DFT results

We ran TASK on interstitial O atom in the vicinity of the a-Al<sub>2</sub>O<sub>3</sub>/a-InGa<sub>3</sub>Zn<sub>2</sub>O<sub>8</sub> interface (depth 4.4 Å in amorphous InGa<sub>3</sub>Zn<sub>2</sub>O<sub>8</sub> measured from interface 1, bonds to 1 In and 2 O in the +2 charge state and to 1 Ga, 1 In and 1 Zn in the -2 state) (remark: one site in one model; a metastable level in HSE06; the glass itself may hold the carrier; the defect moves or rebonds away from this site; its depth differs with its charge; the same calculation in HSE06 missed its lab check) and found that its (0/-1) charge transition level above the a-InGa<sub>3</sub>Zn<sub>2</sub>O<sub>8</sub> VBM is 0.72 eV and its (-1/-2) charge transition level above the a-InGa<sub>3</sub>Zn<sub>2</sub>O<sub>8</sub> VBM is 0.41 eV. We ran rev-vdW-DF2 on an ordered monolayer of the amine C18H39N (R-NH2 → RNH2*, R = octadecyl) on bare WC(0001), ending in W (3.9 molecules per square nanometre, with 2 in the computational cell) (remark: this kind of calculation missed its lab check) and found that its monolayer thickness (top atom of the uncoated surface to top atom of the molecules, excluding H) is 17.4 Å. We ran PBE0-D3(BJ) on r2SCAN+rVV10 geometries on the reaction Ga-O + HCl → Ga-Cl + H-O of one molecule with one Ga-O bond in amorphous phase of InGaZnO<sub>4</sub> (representative Ga–O bond of 1.87 Å, attacked Ga 5-coordinated by O, leaving O bonded to 1 Ga, 2 Zn and 1 In at 103°, 106° and 131° to the bond) (remark: a learned potential made the glass; the molecule falls apart with no barrier; the attacked bond doesn't fully break) and found that its computed supercell band gap at Γ in the product state is 3.03 eV. When a single Cu adatom at an A step (with a square microfacet) of Os(0001) is calculated with RPBE (remark: the same calculation in r2SCAN+rVV10 missed its lab check on metal adatoms), the adatom binding energy at the foot of the step, relative to the free atom (negative if bound) is -3.628 eV.